Calculated properties

1. SiO$_{2}$-covered Si$_{3}$N$_{4}$, O atom (bonded to 2 Si at 1.67 Å and 1 Na at 2.37 Å; bonded to the added Na; 4.3 Å into the amorphous SiO2 from the interface) at interstitial Na (charge +1; 2.9 Å into the amorphous SiO2 from the interface) in a stack: HSE06 ΔSCF (remark: atoms' shifts narrowly missed their lab check; one small model of the interface) core-level O 1s binding-energy shift (relative to the mean line inside the amorphous SiO2 without the defect) 0.92 eV
2. H interstitial in amorphous In-Zn-O (In:Zn = 1:5), mean over sites, E$_{F}$ = E$_{c}$, versus ½H$_{2}$: DFT (r2SCAN) (remark: a learned potential made the glass; not checked against measurements) formation energy (charge +1) -1.02 eV, formation energy (charge -1, counting only the hydride at -1) 1.28 eV
3. H-passivated Si(100)-2×1 surface made up of H–Si–Si–H dimers, band of the Si-H stretch of SiH bonded to three Si (one mode per cell) at the reacting site before the step Si-H* + Si(nPr)(OMe)3 → Si-Si(nPr)(OMe)2* + MeOH, cell area 1.2 nm²: rev-vdW-DF2 (remark: not checked against measurements) infrared intensity (per cell, field normal to the surface) 17 km/mol
4. gaseous FeF(CO)4, name: tetracarbonylfluoroiron: ωB97M-V without VV10//ωB97X-D3(BJ) (remark: not checked against measurements) mean static electronic polarizability 12.9 Å³
5. gas-phase ion-pair formation e⁻ + SiMe3(CF3) → SiMe2(CF3)⁺ + CH3⁻ + e⁻: PBE0-D3(BJ)//ωB97X-D3(BJ) (remark: not checked against measurements) thermochemical threshold energy at 0 K 11.20 eV
6. low-density a-InGaZnO$_{4}$ (ρ = 4.75 g/cm³), O atom (bonded to 3 Ga and 1 Zn; 2.71 Å from the defect) at an O vacancy (charge +2; the missing O was bonded to 1 In, 1 Ga and 1 Zn; nearest metals Zn at 2.0 Å, In at 2.3 Å, Ga at 2.9 Å, Zn at 3.2 Å and Ga at 3.3 Å): DFT (r2SCAN) (remark: not checked against measurements; a learned potential made the glass; without the cell's charged background, about 0.2 eV higher per unit of positive charge; with the core hole its sign may differ) initial-state O 1s binding-energy shift (relative to its element's mean in the defect-free film) 0.73 eV, initial-state O 1s binding-energy shift (relative to the same atom without the defect) -0.53 eV
7. La$_{3}$Ni$_{3}$Zn intermetallic in Cmcm, orthorhombic, r2SCAN-relaxed structure, a < b < c: r²SCAN + SOC + Boltzmann transport with a constant mean free path (remark: the same calculation in r2SCAN missed its lab check) apparent carrier density from the size of the mean Hall coefficient at 295 K 2.36 ×10²² cm⁻³, Hall mobility at 295 K per nm of mean free path 1.27 cm²/(V s)
8. amorphous MoO3 with 4.1 OH per nm² (a model of molybdenum's native oxide), bis(cyclopentadienyl)dihydridomolybdenum adsorbed, 1.46 nm² cell, gas at 10 Pa: transition-state theory on optB88-vdW//r²SCAN+rVV10 (remark: not checked against measurements; one patch of a glass that a learned potential made) log10 of the equilibrium fractional coverage by the intact molecule, ignoring reactions (250 °C) 0.0